Calculated properties

Q: What does DFT-PBE give for the (100) face of aluminum orthophosphate (I-4) (5.1 Å thick) (remark: doubtful: it includes the strain energy of another functional's geometry)?
A: The surface energy is 0.6 J/m².

Q: What does PET-MAD-S 1.6 (machine-learned potential) give for HfZrTiN3 (P3m1)?
A: The bulk modulus is 221 GPa.

Task: estimate the r2SCAN+rVV10 result for antiperovskite Ca3NBi (Pm-3m).
Answer: mean electron effective mass 0.18 electron masses

Task: estimate the DFT (r2SCAN) result for neutral Pd on the Se site (PdSe) (next to 3 Ta) in a sheet of PdTa2Se5 (32 atoms/cell) (remark: doubtful).
Answer: work function 5.0 eV

Q: What does DFT-PBEsol give for the (100) surface of Y2AlSi2 (Immm) (4.1 Å film)?
A: The mean distance to the nearest neighbour is 2.655 Å, the distance between the film's outermost nuclei is 2.671 Å and the shortest distance between two atoms is 2.447 Å.

Q: What does DFT (r2SCAN) give for the (11-20) face of InGaAs2 (P3m1) (6.3 Å thick)?
A: The theoretical band gap is 1.1 eV.
When Ga0.5In0.5As (alloy) is measured, the band gap is 0.8 eV (polycrystal, 100 K, direct, n = 5e16 to 2.5e18 cm-3, photoconductivity).

Q: What does SevenNet-l3i5 (machine-learned potential) give for the (100) face of CoPdGe2 (P2_1) (14.3 Å thick)?
A: The surface energy is 0.8 J/m².

Q: What does DFT (r2SCAN) give for the neutral Li interstitial (Li_i) in Al4SbPAs2 (Pm) (relative to the pure elements, supercell of 32 atoms) (remark: doubtful: it includes the strain energy of another functional's geometry)?
A: The formation energy is 0.5 eV.

Task: estimate the DFT (r2SCAN) result for a sheet of niobium disulphide (remark: doubtful).
Answer: density of states within about 0.4 eV of the Fermi level 0.669 states/eV per atom

Task: estimate the SevenNet-0 (machine-learned potential) result for TaVN2 (P-6m2).
Answer: lowest optical phonon at the zone centre (negative if imaginary) 45.37 cm⁻¹

Q: What does DFT (LDA) give for the (110) face of PtNiSi2 (P4mm) (4.6 Å thick)?
A: The mean distance to the nearest neighbour is 2.322 Å, the distance between the film's outermost nuclei is 2.560 Å and the shortest distance between two atoms is 2.257 Å.

Task: estimate the DFT-PBE result for monoclinic lanthanum orthotantalate (P2_1/c) (remark: doubtful: it includes the strain energy of another functional's geometry).
Answer: formation energy -3.3 eV per atom

Task: estimate the PET-MAD-S 1.6 (machine-learned potential) result for a sheet of Nb4S4Te3Se.
Answer: energy of mixing from NbSSe and NbSTe as such sheets 1.669 meV/atom

Q: What does PW91 give for a neutral C vacancy (VC) (site 2 of 2) in Si4CGe3 (Pm) (relative to the pure elements, supercell of 32 atoms) (remark: doubtful: it includes the strain energy of another functional's geometry)?
A: The formation energy is 0.2 eV.

Q: What does PW91 give for substitutional Sn on the P site (SnP) in SrCuP (P6_3/mmc) (sublattice concentration 1/8)?
A: The density of states within about 0.4 eV of the Fermi level is 0.177 states/eV per atom.

Task: estimate the DFT-PBEsol result for Mg3VN3 (Cmcm).
Answer: lattice constant a 7.744 Å, lattice constant b 9.606 Å and lattice constant c 4.441 Å